{"formula": "Hf5ZrNb2Mn11", "sg": "Pm", "xc": "r2SCAN", "B_0 [GPa]": 97}